Calculated properties

| compound | space group | case | theory | remark | result |
|---|---|---|---|---|---|
| InMo3Te3 | P63/m | electrons | r2SCAN+SOC | The undoped crystal's own electrons and holes change the coefficient by 10 μV/K or more up to 10²⁰ per cm³ at 300 K, up to 10²¹ at 600 K and up to 10²¹ at 900 K, and the second set's often at heavier doping and lower temperature too. Those values, of which some even have their sign reversed, hang on the overlap, and on giving electrons and holes the same relaxation time. r2SCAN can close a real gap | thermoelectric power (TEP) at 600 K with doping of 1e+18 per cubic centimetre 2 μV/K; thermoelectric power (TEP) at 600 K with doping of 1e+19 per cubic centimetre 2 μV/K; thermoelectric power (TEP) at 600 K with doping of 1e+20 per cubic centimetre -2 μV/K; thermoelectric power (TEP) at 600 K with doping of 1e+21 per cubic centimetre -15 μV/K |
| cubic elpasolite cesium sodium yttrium fluoride | - | free carriers (electrons) | HSE06+SOC | - | thermoelectric power (TEP) at 600 K with doping of 1e+18 per cubic centimetre -482 μV/K; thermoelectric power (TEP) at 600 K with doping of 1e+19 per cubic centimetre -287 μV/K; thermoelectric power (TEP) at 600 K with doping of 1e+20 per cubic centimetre -115 μV/K |
| barium phosphate (Ba3(PO4)2) | R-3m | hole carriers | r2SCAN+SOC | - | thermoelectric power (TEP) at 600 K with doping of 1e+18 per cubic centimetre 792 μV/K; thermoelectric power (TEP) at 600 K with doping of 1e+19 per cubic centimetre 594 μV/K; thermoelectric power (TEP) at 600 K with doping of 1e+20 per cubic centimetre 396 μV/K; thermoelectric power (TEP) at 600 K with doping of 1e+21 per cubic centimetre 207 μV/K |
| KHC3O2 | P2_1/c | free carriers (electrons) | HSE06+SOC | The electrons are so heavy that they may hop rather than move in bands, which the calculation assumes | thermoelectric power (TEP) at 600 K with doping of 1e+18 per cubic centimetre -776 μV/K; thermoelectric power (TEP) at 600 K with doping of 1e+19 per cubic centimetre -578 μV/K; thermoelectric power (TEP) at 600 K with doping of 1e+20 per cubic centimetre -378 μV/K; thermoelectric power (TEP) at 600 K with doping of 1e+21 per cubic centimetre -175 μV/K |
| RhSi3P3 | P2_1 | hole carriers | HSE06+SOC | - | thermoelectric power (TEP) at 600 K with doping of 1e+18 per cubic centimetre 652 μV/K; thermoelectric power (TEP) at 600 K with doping of 1e+19 per cubic centimetre 454 μV/K; thermoelectric power (TEP) at 600 K with doping of 1e+20 per cubic centimetre 259 μV/K; thermoelectric power (TEP) at 600 K with doping of 1e+21 per cubic centimetre 90 μV/K |
| Al2Se3 | Cc | electrons | r2SCAN+SOC | - | thermoelectric power (TEP) at 600 K with doping of 1e+18 per cubic centimetre -487 μV/K; thermoelectric power (TEP) at 600 K with doping of 1e+19 per cubic centimetre -306 μV/K; thermoelectric power (TEP) at 600 K with doping of 1e+20 per cubic centimetre -195 μV/K; thermoelectric power (TEP) at 600 K with doping of 1e+21 per cubic centimetre -86 μV/K |
| Sr2SnSe3 | Immm | holes | r2SCAN+SOC | - | thermoelectric power (TEP) at 600 K with doping of 1e+18 per cubic centimetre 680 μV/K; thermoelectric power (TEP) at 600 K with doping of 1e+19 per cubic centimetre 481 μV/K; thermoelectric power (TEP) at 600 K with doping of 1e+20 per cubic centimetre 282 μV/K; thermoelectric power (TEP) at 600 K with doping of 1e+21 per cubic centimetre 79 μV/K |
| Na2TeO4 | Pbcn | holes | r2SCAN+SOC | The holes are so heavy that they may hop rather than move in bands, which the calculation assumes | thermoelectric power (TEP) at 600 K with doping of 1e+18 per cubic centimetre 794 μV/K; thermoelectric power (TEP) at 600 K with doping of 1e+19 per cubic centimetre 595 μV/K; thermoelectric power (TEP) at 600 K with doping of 1e+20 per cubic centimetre 397 μV/K; thermoelectric power (TEP) at 600 K with doping of 1e+21 per cubic centimetre 202 μV/K |